Computed values

## Σ83 (735)[11-2] symmetric tilt grain boundary in bcc Mo
r2SCAN + Landauer transport results
remark: this method missed its lab check; may not be converged
resistance–area product (RA): 0.819 fΩ m²
average electron reflection coefficient: 49.4 %
Landauer–Büttiker conductance per unit area: 0.6036 ×10¹⁵ S/m²